| formula | space group | method | result |
|---|---|---|---|
| LaNb<sub>2</sub>Fe<sub>9</sub> | R-3m, No. 166 | r²SCAN | bulk resistivity times mean free path along the axis where the product is largest 19.6 ×10⁻¹⁶ Ω m²; spin polarization P of the electric current 14 % |
| Ce2MnO2S2 | C2/m | r²SCAN | average volume per atom 18.4 Å3/atom |
| Sr<sub>2</sub>Cu<sub>3</sub>InSn<sub>4</sub> | P-4m2, No. 115 | r²SCAN | electronic density of states at the Fermi level N(E<sub>F</sub>) 0.30 per eV per atom |
| La<sub>3</sub>MgZn | Cmcm, No. 63 | r²SCAN | average QTAIM charge of La 0.60 e; average QTAIM charge of Mg -0.46 e; average QTAIM charge of Zn -1.34 e |
| SrNiRuGa<sub>2</sub> | I-4m2, No. 119 | r²SCAN | plasma energy ħω_p 2.33 eV; Fermi velocity v<sub>F</sub> (rms) 3.66 ×10⁵ m/s; product of resistivity and mean free path 35.7 ×10⁻¹⁶ Ω m²; lowest free-carrier plasma energy 1.26 eV; maximum plasma frequency 2.72 eV; product of resistivity and electron mean free path along the most favourable axis 27.5 ×10⁻¹⁶ Ω m² |
| BaPdIn2 | Cmcm | r²SCAN | bulk resistivity times mean free path along the axis where the product is largest 21.6 ×10⁻¹⁶ Ω m² |
| Li<sub>3</sub>CeSc<sub>2</sub>Se<sub>6</sub> | C2/m, No. 12 | HSE06 | calculated minimum direct band gap 2.65 eV |
| Sc<sub>8</sub>Ru<sub>2</sub>Pt | Imm2, No. 44 | r²SCAN | DOS at E<sub>F</sub> with SOC 0.97 per eV per atom; binding energy per atom relative to free atoms (SOC included) 5.03 eV atom⁻¹ |